PBEsol on HSE06 geometries predicts that Be_Al in corundum (aluminum oxide) (charge state 0, total spin 1/2, approximate point group C1) has a total spin population on the Al atoms of -0.01 electrons, a total spin population on the Be atoms of 0.00 electrons and a total spin population on the O atoms of 1.01 electrons.
hybrid DFT (HSE06) predicts that Re_Al in wurtzite aluminum nitride (space group P6_3mc, hexagonal) (spin-5/2 defect with charge -1 in a roughly C_3v configuration) has a total spin population on the Al atoms of 0.49 electrons, a total spin population on the N atoms of 1.06 electrons and a total spin population on the Re atoms of 3.45 electrons.